First-principles data

crystal & symmetry & case & method & remark & result & observed \\
\hline
ordered NaIn₀.₅Ga₀.₅Te₂ & No. 121 & - & vdW-DF2 & doubtful: the gap is so narrow that the bands may be crossed or inverted & calculated energy gap 0.06 eV & - \\
LuScHf2Ge8 & Cm & - & HSE & - & average DOS within approximately ±0.4 eV of the Fermi level 0.243 states/eV per atom & - \\
BaO₃ & No. 41 & at 2.5 GPa & r2SCAN+D3(BJ) & - & mean electronic dielectric constant ε∞ 3.072; long-wavelength index of refraction (isotropic average) 1.753 & - \\
anatase (TiO₂) & - & +1.6% uniaxial strain along [001] & HSE & - & calculated energy gap 3.77 eV & unstrained TiO2 (anatase, I41/amd): band gap 3.28 eV (commercial powder, 9 m2/g) \\
ZrNbFe₂ & No. 123 & - & r²SCAN & doubtful & magnetization M 0.37 μ_B/atom & - \\
Ni₃In & No. 139 & - & GGA-PBEsol & - & average DOS within approximately ±0.2 eV of the Fermi level 1.378 states/eV per atom; Fermi velocity averaged over the Fermi surface 1.866 10⁵ m/s; VRH shear modulus G 57.39 GPa; Hill-averaged Young's modulus 155.6 GPa; single-crystal elastic constant C11 233.2 GPa; single-crystal elastic constant C12 136.1 GPa & - \\
MgCd7SSe7 & P3m1 & - & LDA & doubtful: it includes the strain energy of another functional's geometry & heat of formation -0.61 eV atom⁻¹ & - \\
ordered Cd₀.₅Zn₀.₅Se₀.₇₅Te₀.₂₅ & No. 5 & - & vdW-DF & - & me* 0.06 mₑ & - \\